Simulation summary

The reaction Zr(NMe2)4 → C8H23N4Zr* + H* (by C-H scission; Zr(NMe2)4 = tetrakis(dimethylamido)zirconium) at a full inhibitor layer of acetic acid (bound by AcOH → C2H3O2* + ½ H2; 7.4 per nm²), less one molecule per cell, on bare W(110) (1.48 nm² cell) was studied in rev-vdW-DF2//r2SCAN+rVV10 (remark: not checked against measurements; an unconfirmed saddle), where its ΔE_TS (vs. separated reactants) equals 1.70 eV, its activation energy from the adsorbed state equals 2.16 eV and its transition-state energy difference between the inhibited and uninhibited surfaces (inhibited − uninhibited, each at its best site) equals 4.91 eV. An In atom (bonded to 5 O; 2.80 Å from the defect) at an O vacancy (charge +2; the missing O was bonded to 3 In and 1 Ga; nearest metals In at 2.0 Å, In at 2.2 Å, Ga at 2.8 Å, In at 2.8 Å and In at 3.5 Å) in a-InGaZnO4 (cooling rate 270 K/ps) was studied in r²SCAN (remark: not checked against measurements; a learned potential made the glass; the structure isn't a minimum in HSE06; includes a lasting rearrangement of the glass; without the cell's charged background, about 0.2 eV higher per unit of positive charge; with the core hole its sign may differ), where its In 1s binding energy shift in the initial-state approximation, relative to the In mean in the pristine film equals 0.66 eV and its defect-induced initial-state shift in the In 1s binding energy of the same atom equals 0.18 eV. ZrPd (space group #63) (r2SCAN-relaxed structure, a < c < b) was studied in r2SCAN + Boltzmann transport with a constant relaxation time (remark: this method missed its lab check on Hall coefficients for a constant mean free path; the lattice has imaginary phonons at 295 K in one or more functionals), where its weak-field ordinary Hall coefficient at 295 K with the magnetic field along the a axis equals -6.37 ×10⁻¹⁰ m³/C, its normal Hall coefficient at 295 K (low field along b, negative for n-type conduction) equals 0.133 ×10⁻¹⁰ m³/C, its initial slope dρ_H/dB of the ordinary Hall resistivity at 295 K for B ∥ c (negative if electron-like) equals -4.10 ×10⁻¹⁰ m³/C and its ordinary ⟨R_H⟩ (295 K, B → 0, orientation average) equals -3.45 ×10⁻¹⁰ m³/C. Pd_Mo defect in a free-standing 2H-MoSe2 monolayer was studied in rev-vdW-DF2 (remark: not checked against measurements), where its neutral defect formation energy E_f with respect to fcc palladium and bcc molybdenum equals 3.94 eV. An inhibitor layer of butanethiol (bound by BuSH + OH* → C4H9S* + H2O) on hydroxylated hexagonal La2O3(0001), with 10.0 OH per nm² (1.20 nm² cell) was studied in ωB97M-V//r2SCAN+rVV10 (remark: r2SCAN+rVV10 missed its lab check on layers' densities and losses; the slab has a lower form), where its ΔE per molecule added, θ = 5 → 5.8 nm⁻² equals 0.00 eV and its ΔE per molecule added, θ = 5.8 → 6.7 nm⁻² equals 0.96 eV. Within LAK, oxygen vacancy in Mo(110)/a-Al2O3/Mo(110) stack (N = 8.9×10¹³ cm⁻², a-Al2O3 site coordinated to 3 Al, 7.3 Å from the electrode's outermost plane at interface 2) (remark: one site in one model; unstable Bader basins) is found to have a number of electrons transferred from the defect to the electrode (Bader) of -0.03. Within harmonic transition-state theory on rev-vdW-DF2, the reaction HCHO* → CH2* + O* on Mo(110) (remark: this method missed its lab check on barriers) is found to have a log10 of the forward rate constant in s⁻¹ at 200 °C of 9.3, a log10 of the forward rate constant in s⁻¹ at 300 °C of 10.0, a log10 of the forward rate constant in s⁻¹ at 400 °C of 10.5, a log₁₀(k_−1/s⁻¹), reverse step, per site with θ = 1 for each reacting adsorbate, T = 300 °C of -4.9 and a log10 of the reaction probability per incident gas molecule at 300 °C of 0.0. Within r²SCAN, Mg/Ti co-substituted wurtzite Al0.67Sc0.33N with cation-site fractions of 2.08% Mg and 2.08% Ti (stress-free, Al30Sc16TiMgN48 SQS supercell, one configuration) (remark: the same calculation in r2SCAN+rVV10 missed its lab check) is found to have an ordinary component of the high-frequency dielectric tensor, E ⊥ c of 5.03 and an ε∞ (E ∥ c) of 5.30. Within HSE06-D3(BJ)//r2SCAN+rVV10, the reaction Hf(CF3COO)* + 3 F* → Hf vacancy + HfF3(CF3COO)(g) at a top Hf atom (originally bonded to already come out onto the surface, 6.3 Å from its site, and has 6 F) on fluorinated (-111) surface of monoclinic HfO2 with 18.3 F atoms per nm² (for a reconstructed variant of the surface, lateral cell area 1.31 nm²) (remark: not checked against measurements; the surface has many rebuilt forms, and lower ones may exist; the surface is metastable, as it has a lower form) is found to have an E_des(etch product) of 2.85 eV. the aqueous cleavage of the Si-F bond of SiH(SiH3)2-F (a cluster model of silicon after a halogen's etch) by OH⁻ (3 further explicit waters, etchant at 1 mol/L, associative path) was studied in ωB97M-V/SMD//B3LYP-D4 (remark: this method missed its lab check; rough, as its top isn't a saddle), where its contribution of the gas-phase electronic energy to Δ‡G at T = 25 °C equals -46.3 kJ/mol, its implicit-solvent correction to the activation free energy at 25 °C equals 17.0 kJ/mol, its ZPE contribution to ΔG‡ at 25 °C equals 10.7 kJ/mol, its thermal enthalpy component of the free energy barrier at 25 °C equals -1.0 kJ/mol and its contribution of the entropy of activation to ΔG‡ at 25 °C (−TΔS‡) equals 53.3 kJ/mol. Within r²SCAN, wurtzite BeO with Mg on 25% of the cation sites (stress-free, one quasi-random Be36Mg12O48 cell) (remark: not checked against measurements) is found to have a thickness-mode electromechanical coupling coefficient kt² of 5.8 %. Within HSE06+D3(BJ), an O vacancy near the interface of amorphous HfO2 on monolayer WS2 (4.2 Å into the amorphous HfO2 from interface 1, at a site bonded to 3 Hf) (remark: one site in one model; one charge is only metastable; a lower structure may be missing; this method missed its lab check) is found to have a +2/+1 transition energy above the valence-band top of single-layer WS2 of 2.30 eV, a transition level below conduction band of monolayer WS2 (+2/+1) of -0.23 eV, a (+2/+1) charge transition level above the a-HfO2 VBM of 3.59 eV, an E_C − E_t (+2/+1, a-HfO2) of 1.97 eV, a +2/0 transition energy above the valence-band top of single-layer WS2 of 2.29 eV and a transition level below conduction band of monolayer WS2 (+2/0) of -0.22 eV. [MoOCl2(H2O)3]⁰(aq) (geometry: distorted octahedral, multiplicity: 1) was studied in ωB97M-V/SMD//B3LYP-D4 with no outer waters, where its HOMO energy equals -7.676 eV, its ε_LUMO (orbital may be diffuse) equals 0.523 eV, its continuum solvation energy equals -136.9 kJ/mol and its electric dipole moment (μ) equals 9.25 D. Within HSE06 (partly with r2SCAN force constants) + T-matrix and Boltzmann transport, a C atom occupying a Ga lattice site in beta-gallium sesquioxide (tetrahedrally coordinated Ga site, q = +1, C displaced from the site after relaxation, defect density 1e20 cm⁻³, without free-carrier scattering, orientation-averaged) (remark: the same calculation in r2SCAN missed its lab check on dopants that give free carriers; the defect's scattering is probably a little low) is found to have a lattice thermal conductivity κ_L at 300 K for a boundary mean free path of 20 nm of 4.76 W/(m·K), a lattice thermal conductivity κ_L at 300 K for a boundary mean free path of 100 nm of 7.24 W/(m·K) and a lattice thermal conductivity κ_L at 300 K for a boundary mean free path of 1000 nm of 10.7 W/(m·K). Within r²SCAN, the Fe (bcc) Sigma 13 (431)[-111] STGB (remark: not checked against measurements) is found to have a perfect-crystal cleavage energy for the planes of the boundary of 5.22 J/m². Within r²SCAN, hafnium on the zinc site with added hydrogen near the interface of a-HfO2 on a-InGaZn4O7 (distance from interface 1 into the amorphous InGaZn4O7: 2.1 Å) (remark: one site in one model; not checked against measurements) is found to have an E_bind of H (isolated-atom reference, positive = stable against loss of the atom), E_F at the amorphous InGaZn4O7 VBM of 4.53 eV, a binding energy with respect to atomic H (positive = exothermic binding) at E_F = E_V + E_g/2 of amorphous InGaZn4O7 of 3.87 eV and a detachment energy of hydrogen as a free atom when the Fermi level lies at the conduction band edge of amorphous InGaZn4O7 of 3.21 eV. The (11-20) surface of NbSi2 (space group P6422) (outer planes as cut: NbSi2/Nb2Si2/Si2/NbSi2 at depths of 0.0/1.2/1.3/2.4 Å) was studied in r2SCAN+rVV10//rev-vdW-DF2 (remark: not checked against measurements), where its WF equals 4.30 eV. As measured, NbSi2 (P6222) has a work function of 4.19 eV (298 K). A Si vacancy defect in sinoite (disilicon dinitride oxide) (charge -1, spin 1/2, about C1 symmetry, nucleus: N with 2 Si at 1.71 Å, with the most spin) was studied in r2SCAN on HSE06 geometries (remark: this charge is never the stable one), where its ¹⁴N quadrupole coupling constant e²qQ/h equals 5.25 MHz and its Voronoi atomic spin population ρ equals 0.829 electrons. Within ωB97M-V//ωB97X-D3(BJ), the gas-phase dissociation LaCl2(NMe2)⁻ → LaCl2⁻ + NMe2 (remark: not checked against measurements) is found to have an E_diss at 0 K of 3.36 eV. Within rev-vdW-DF2 on r2SCAN+rVV10 geometries, one H2O molecule in low-k organosilicate glass (SiCOH) with a 1:1 CH3:Si ratio (Si22C22O33H66 supercell) (at the limiting aperture of a single model cell, centered 1.71 Å from the closest atom of the undeformed glass, with a nearest contact of 1.87 Å from diffusant H to network O) (remark: not checked against measurements; the glass is a bond-switching model; a lower path may be missing) is found to have an E_a for permeation (highest transition state on the easiest route through the glass vs. the free gas) of -0.03 eV and an E_TS − E_min for diffusion (TS: highest point of the easiest path through the glass, min: lowest-energy site) of 0.48 eV. the gas-phase reaction MoO2Br2 + Si(OCH3)(OSiH3)3 → MoO(OSi(OSiH3)3)(CH3O)Br2 (second reactant: a molecular model of a methoxy group; surface modeled: silica) was studied in ωB97X-D3(BJ), where its q(Mo) (Hirshfeld, reactant 1) equals 0.83 e, its length of the reacting Si–O bond in the second reactant equals 1.62 Å, its Si–O Mayer bond order in the second reactant (reacting bond) equals 1.24 and its q(Si) (Hirshfeld, reacting atom of reactant 2) equals 0.6 e. Within HSE06, a Hg substitutional in carbon (C) (space group #227) (minimum-energy configuration at every charge state) (remark: the spin is unsure) is found to have a lowest principal elastic dipole moment at charge 0 (positive sign: defect expands the lattice) of 43.1 eV, a median of the three elastic dipole tensor eigenvalues for the defect with charge 0 (positive when the crystal tends to expand) of 43.6 eV and a P_1 in the 0 charge state (elastic dipole principal values ordered P_1 ≥ P_2 ≥ P_3, positive for dilatation of the crystal) of 58.9 eV. the reaction IrCp(CO)2* → Ir(cyclo[CCHCHCHCH])(CO)2* + H* on Ir(211) was studied in harmonic transition-state theory on rev-vdW-DF2 (remark: this method missed its lab check on barriers; it probably has a faster way to split), where its log₁₀(k_−1/s⁻¹), reverse step, per site with θ = 1 for each reacting adsorbate, T = 300 °C equals 0.5 and its log10 of the reaction probability per incident gas molecule at 300 °C equals 0.0. Within PBEsol, Mg-doped polar orthorhombic HfO2 (Pca2₁) with Mg on 3.12% of cation sites and charge-compensating vacancies on 1.56% of O sites (Hf31MgO63 SQS (one configuration), (001) film strained biaxially by -1%, collective polarization reversal with role reversal of polar and spacer layers) (remark: the same calculation in r2SCAN+rVV10 missed its lab check; real films switch at far lower fields) is found to have an intrinsic switching field from the maximum slope of the energy path, forward of 15.9 MV/cm and an intrinsic E_c from the steepest slope of the path (backward) of 13.7 MV/cm.